Computed values

Calculations on Ca5Bi3O (I4/mcm, tetragonal) with r²SCAN+rVV10 yield a bulk elastic modulus of 42 GPa.

With DFT-r2SCAN, we obtain for Ba7Sn(BO3)6 (R-3) a magnetization M of 0.00 μB per atom.